DFT results

orthorhombic ThOs2P2 (space group Pnma, no. 62) was studied in r2SCAN, Reuss's bound at 300 K, where its BR (300 K, r2SCAN) equals 214.1 GPa. trigonal Pt2HfO6 (space group P-31m, no. 162) was studied in r2SCAN, Reuss's bound at 300 K, where its BR (300 K, r2SCAN) equals 213.2 GPa. Within r2SCAN, Reuss's bound at 300 K, rhombohedral CaZr4As5 (space group R-3m, no. 166) is found to have a BR (300 K, r2SCAN) of 98.6 GPa. cubic Sc3TiCo4 (space group Im-3m, no. 229) was studied in r2SCAN, Reuss's bound at 300 K, where its BR (300 K, r2SCAN) equals 107.8 GPa.